Computed values

| formula | symmetry | system | theory | remark | result |
|---|---|---|---|---|---|
| decomposition of surface-bound WO2F to surface-bound WO2 and fluorine adatom on W(110) | - | - | r2SCAN+rVV10//rev-vdW-DF2 | the same calculation in rev-vdW-DF2 missed its lab check | activation barrier relative to the adsorbed reactant 1.31 eV |
| magnesium and tantalum co-doped GaN, rocksalt phase, at 25% and 12.5% of the cation sites, respectively | - | stress-free, one quasi-random Ga30Mg12Ta6N48 cell | r2SCAN | not checked against measurements | cell length a 4.288 Å |
| amorphous In-Ga-Zn oxide (In:Ga:Zn = 4:2:3) | - | O atom (bonded to 3 In and 1 Zn at 2.03 to 2.31 Å), defect-free, quenched sample 2 | r2SCAN | such values missed their lab check; a learned potential made the glass | oxygen-17 quadrupolar coupling C_Q -2.40 MHz; electric-field-gradient (EFG) asymmetry η 0.64 |
| FeCl2(CO)2⁻ formation from gaseous FeCl2(CO)3 by electron-induced dipolar dissociation with loss of CO⁺ | - | - | r2SCAN-D4//ωB97X-D3(BJ) | not checked against measurements; a ground state's spin is unsure | thermodynamic energy threshold E_thr at 0 K 10.95 eV |
| gas-phase fragmentation [MoCl(CO)5]⁺ → [MoCl(CO)4]⁺ + CO | - | - | ωB97M-V//ωB97X-D3(BJ) | not checked against measurements; far from the other functionals; a ground state's spin is unsure | 0 K dissociation energy 1.34 eV |
| gaseous VCl3(NMe2)⁺ | - | singlet, cation of: trichloro(dimethylamido)vanadium | r2SCAN-D4//ωB97X-D3(BJ) | - | E(triplet) − E(singlet) 0.85 eV |
| Si-doped, O-deficient polar orthorhombic Pca2_1 ZrO2 with Si on 3.12% of cation sites and uncompensated vacancies on 1.56% of O sites | - | stress-free, one quasi-random Zr31SiO63 cell, uniform polarization reversal with oxygen crossing the cation planes, through Pbcm | r2SCAN+rVV10 | - | VTS per cation 32.87 Å³; calculated energy gap (at the transition state) 1.34 eV |
| gaseous F3NO⁺ | - | doublet, in loosely held pieces, cation of: trifluoramine oxide | ωB97X-D3(BJ) | - | N–O distance 1.126 Å; d_min(N–F) 1.297 Å |
| ZnMe2 adsorbed on bare wurtzite ZnO(10-10) | - | coverage 0.75 per nm², reacted: split into ZnCH3 (on O) and CH3 (on Zn), 1 Zn-C bond opened | r2SCAN+rVV10 | not checked against measurements; other products may be lower | energy change on reactive adsorption of the gas-phase molecule (negative if exothermic) -1.46 eV |
| one Se atom on free-standing monolayer h-BN with a single B vacancy | - | - | rev-vdW-DF2 on r2SCAN+rVV10 geometries | r2SCAN+rVV10 missed the one such barrier measured; partly strain, at r2SCAN+rVV10's lattice constant | relative energy ΔE at the permeation TS (vs. free atom) -2.61 eV; energy relative to an adatom on the pristine sheet (at the transition state for passing through) -1.94 eV |
| clean (111) surface of copper in comparison with amorphous SiO2 bearing 4.1 OH per square nanometer | - | initial uptake of trichloro(cyclopentadienyl)hafnium after the inhibitor acetylacetone (enol) (100 Pa; a layer with a one-molecule gap in each cell wherever it stays), precursor at 10 Pa | transition-state theory on r2SCAN+rVV10 (no better than guessing on published processes) | this method missed its lab check on sticking probabilities; first steps on ideal surfaces, not a film's selectivity; one patch of a glass that a learned potential made; the limits are for a further step that takes 1 s or no time; the slab has a lower form; this approach missed its lab check on selectivity; uptake on Cu(111) is rough; uptake on SiO2 may be too low | lower bound on log10(r_uptake on Cu(111) / r_uptake on SiO2) at 150 °C -2.7; lower bound on log10(r_uptake on Cu(111) / r_uptake on SiO2) at 250 °C -4.4; lower bound on log10(r_uptake on Cu(111) / r_uptake on SiO2) at 350 °C -5.5; upper end of the range of log10(rate on Cu(111) / rate on SiO2) for uptake at 150 °C 1.2; upper end of the range of log10(rate on Cu(111) / rate on SiO2) for uptake at 250 °C 2.2; upper end of the range of log10(rate on Cu(111) / rate on SiO2) for uptake at 350 °C 2.8 |
| NbP | #109 | freestanding [110]-oriented nanowire, 1.25 nm in diameter,, 36 atoms per repeat, as Nb18P18 | r2SCAN | not checked against measurements; partly reconstructed from the ideal cut; magnetic here, unlike the bulk, perhaps spuriously | excess energy with respect to bulk at 0 K 0.682 eV/atom; excess energy per unit nominal surface area at 0 K 2.12 J/m² |
| the gas-phase ion-pair formation e⁻ + InF3(PMe3) → InF2(PMe3)⁺ + F⁻ + e⁻ | - | - | r2SCAN-D4//ωB97X-D3(BJ) | not checked against measurements | thermodynamic energy threshold E_thr at 0 K 8.11 eV |
| zinc-blende GaP | - | W_Ga defect, charge +1, 2 unpaired electrons, no free-carrier scattering, 1e20 defects/cm³ | r2SCAN + T-matrix and Boltzmann transport | this method missed its lab check on dopants that give free carriers; the defect's scattering is probably a little low; leaves out scattering by the defect's spin or reorientation | average phonon-defect scattering rate at 0.5 THz 0.030 ns⁻¹; average phonon-defect scattering rate at 1 THz 0.57 ns⁻¹; average phonon-defect scattering rate at 1.5 THz 4.4 ns⁻¹; average phonon-defect scattering rate at 2 THz 33 ns⁻¹; average phonon-defect scattering rate at 3 THz 57 ns⁻¹ |
| the gas-phase reaction Sb(vinyl)Cl2 → SbCl2 + vinyl | - | - | a collision-limit estimate on ωB97M-V//PBE0-D3(BJ) | not checked against measurements | log10 of an upper bound on the high-pressure rate constant in s⁻¹ at 200 °C -11.2; log10 of an upper bound on the high-pressure rate constant in s⁻¹ at 300 °C -6.0; log10 of an upper bound on the high-pressure rate constant in s⁻¹ at 400 °C -2.3 |
| amorphous Si2N2O surface model with NH2, OH and NH groups at respective areal densities of 1.7, 3.4 and 3.4 nm⁻² | - | reaction N-H* + B2H6 → N-B2H5* + H2, 1.18 nm² cell | optB88-vdW//r2SCAN+rVV10 | not checked against measurements; its edge-sharing tetrahedra may be unusually reactive; one patch of a glass that a learned potential made; other bonds change too; the slab has a lower form | energy of the adsorbed products relative to the separated reactants -0.86 eV; overall energy change of reaction from isolated reactants to isolated products -0.78 eV; gaseous product desorption energy 0.09 eV |
| amorphous 1:3:6 indium-gallium-zinc oxide | - | Ga atom (neighbours O at 1.83, 1.83 and 1.86 Å; H at 1.63 Å; nearest metal Zn at 3.02 Å; 1.63 Å from the defect) at an O vacancy holding one H (charge +1; as H on metal; the missing O was bonded to 1 Ga and 2 Zn; nearest metals Ga at 1.8 Å, Zn at 1.9 Å, Zn at 2.3 Å, Zn at 2.6 Å and Ga at 3.3 Å) | r2SCAN ΔSCF | not checked against measurements; a learned potential made the glass; without the cell's charged background, about 0.2 eV higher per unit of positive charge | ΔEB(Ga 2p) with respect to the pristine-film Ga average 0.46 eV |
| gas-phase dissociative electron attachment e⁻ + CH2=CMeCOOMe → CH3C(CH2)CO2 + CH3⁻ | - | parent molecule: methyl methacrylate | r2SCAN-D4//ωB97X-D3(BJ) | not checked against measurements | thermodynamic energy threshold E_thr at 0 K 3.31 eV |
| gas-phase reaction MoHCp(CO)3 → MoCp(CO)3 + H | - | - | r2SCAN+rVV10//PBE0-D3(BJ) | not checked against measurements | ΔrH(298 K) 275.8 kJ/mol |
| free pair of neutral boron and chromium atoms | - | lowest electronic state found, the interaction energy over the bare nuclei's repulsion | scalar-relativistic r2SCAN | not checked against measurements | screening function φ(0.1 Å) 0.507; screening function φ(0.125 Å) 0.445; screening function φ(0.15 Å) 0.393; screening function φ(0.2 Å) 0.307; screening function φ(0.25 Å) 0.239; screening function φ(0.3 Å) 0.188 |
| Mo(CO)6* + O* → Mo(CO)5* + CO2* on Mo(111) | - | - | harmonic transition-state theory on RPBE//rev-vdW-DF2 | - | log10 of the reverse rate constant in s⁻¹ at 300 °C, per site at unit coverages -0.6 |
| amorphous oxide of In and Zn in the atomic ratio 5:1 | - | O atom (bonded to 3 In; 2.86 Å from the defect) at an O vacancy (charge 0; the missing O was bonded to 1 In and 2 Zn; nearest metals In at 1.7 Å, Zn at 1.7 Å, Zn at 2.6 Å, In at 3.5 Å and In at 3.6 Å) | HSE06 on r2SCAN geometries | such values missed their lab check; a learned potential made the glass | oxygen-17 quadrupolar coupling C_Q 5.45 MHz |
| gaseous GeH2F2 | - | - | PBE0-D3(BJ) | - | total dipole moment 2.71 D; highest occupied molecular orbital eigenvalue, ε_HOMO -10.07 eV; calculated HOMO–LUMO gap 9.62 eV; zero-point vibrational correction 53.7 kJ/mol; standard molar entropy at 298 K 277 J/(mol K); harmonic wavenumber of the most intense infrared absorption 717 cm-1 |
| the reaction Co(CH2CHCH2)* + H* → Co* + CH3CHCH2* on Co/Si-terminated CoSi(100) | - | - | r2SCAN+rVV10//rev-vdW-DF2 | this method puts whole depositions too far uphill; the energy of spin polarization is rev-vdW-DF2's; the slab's lower magnetic state isn't used | energy change of the surface reaction, each species adsorbed on its own 0.71 eV |
| bixbyite In2O3 | - | Fe_In defect, in its lowest form at each charge | DD-r2SCAN | the supercell may bias an open shell's anisotropy; not checked against measurements | rate of change of the formation energy with equibiaxial tensile strain in (001), charge +2, Fermi level at the top of the valence band 96 meV/%; rate of change of the formation energy with uniaxial-stress tensile strain along [110], q = +2, Fermi energy at the valence band edge, lowest value over orientations 7 meV/%; formation energy change per unit tensile strain under [110] uniaxial stress, highest value over orientations, q = +2, EF at the valence band maximum 59 meV/% |
| (0001) surface of ruthenium with every fcc hollow occupied by one hydrogen atom | - | O atom (in C9H24NO3Si, which has no bond to the surface; bonded to C and Si; one of 3 alike) of reacted (3-aminopropyl)triethoxysilane (turned into C9H24NO3Si (with H from the slab, with no bond to the surface)), coverage 0.63 per nm² | r2SCAN ΔSCF on r2SCAN+rVV10 geometries | not checked against measurements; other products may be lower | initial-state part of the O 1s shift (relative to O bonded to C and Si in gaseous APTES, after adding the adsorbate-free surface's work function) 1.88 eV |
| sublimation 1/2 Ga2(C2H6NO)2(Me)4(s) → GaC4H12NO(g) (C2H6NO has SMILES CN(C)[O-]) | - | molecular crystal, space group P21/c, 2 formula units per primitive cell | rev-vdW-DF2 | this method missed its lab check on differences between like compounds | zero-point contribution to ΔH_sub -7.5 kJ/mol |
| SiF2 on Si-terminated tetragonal MoSi2(112) | - | - | RPBE//rev-vdW-DF2 | the same calculation in rev-vdW-DF2 missed its lab check on binding energies | harmonic ΔG_ads at 200 °C, 10 Pa -0.02 eV; harmonic ΔG_ads at 300 °C, 10 Pa 0.24 eV; harmonic ΔG_ads at 400 °C, 10 Pa 0.50 eV |
| amorphous Al2O3 with 7.2 OH per 100 Å² of surface | - | reaction nPrCOOH → C4H7O2* + H* (nPrCOOH = butanoic acid), 1.11 nm² cell | r2SCAN+rVV10 | not checked against measurements; one patch of a glass that a learned potential made; other bonds change too; the slab has a lower form | energy of the adsorbed products relative to the separated reactants -1.70 eV |
| gas-phase reaction NbPhF4 → NbF4 + Ph | - | - | ωB97M-V//PBE0-D3(BJ) | not checked against measurements | bond dissociation enthalpy, ΔH_298 270.9 kJ/mol; ΔG_rxn at 298 K and 1 bar 215 kJ/mol; ΔG_rxn at 500 K and 1 bar 175 kJ/mol; ΔG_rxn at 700 K and 1 bar 135 kJ/mol |
| otherwise H-covered Si(110) | - | band of the Si-H stretch of SiH bonded to Ge and two Si (one mode per cell) at the reacting site after the step Cl* + H* → HCl(g) (at two bonded surface atoms (Si-Cl and Ge-H)), 1.3 nm² cell | rev-vdW-DF2 | the product may have lower forms | ⟨d⟩ of the stretching bonds 1.511 Å |
| reaction Ir(MeCp)(chd)* + O* → Ir(cyclo[CH2CHCHCHCHCH])(MeCp)* + OH* on Ir(111) precovered with 7.4 O per nm² | - | 1.61 nm² cell, chd: 1,3-cyclohexadiene | rev-vdW-DF2 | this method missed its lab check on clean surfaces' barriers; the barrier may be too high, as the path starts above the reactants' lowest state; the clean surface's cell may differ in width | TS energy shift, covered minus clean surface, gas-referenced 0.34 eV |